{"formula": "AlSi3C3N", "sg": "P3m1", "xc": "HSE", "theoretical E_g [eV]": 3.56}
{"formula": "MgZnScAlS5", "sg": "P3m1", "case": "gap: HSE06, wavelength: 589, thickness: 500", "xc": "r²SCAN with independent particles and HSE06's gap, at long wavelengths", "static refractive index in the independent-particle approximation": 2.35, "long-wavelength birefringence in the independent-particle approximation": 0.009}
{"formula": "Hf12Zr3CrC16", "sg": "Im-3m", "xc": "r²SCAN", "cell volume per atom [Å³/atom]": 12.4}
{"formula": "ZrSnGe2", "sg": "P21/c", "xc": "r²SCAN", "mass density [g/cm^3]": 7.02, "signed distance to the hull of all other phases (positive above) [meV per atom]": 75, "cohesive energy E_c [eV/atom]": 4.57, "electronic DOS g(E_F) [per eV per atom]": 0.28}
{"formula": "Mn3MoN4", "sg": "I-42m", "xc": "HSE", "theoretical E_g [eV]": 1.68}
{"formula": "Cu3Re4O12", "sg": "Im-3", "xc": "r²SCAN+U", "cell volume per atom [Å³/atom]": 10.8}
{"formula": "VGa", "sg": "P4/mmm", "xc": "r²SCAN", "total magnetic moment per atom [Bohr magnetons per atom]": 0.00}
{"formula": "LaCu3O2(CO3)", "sg": "Pmn21", "xc": "r²SCAN+rVV10", "mass density [g/cm^3]": 4.45, "signed distance to the hull of all other phases (positive above) [meV per atom]": 93, "cohesive energy E_c [eV/atom]": 5.49}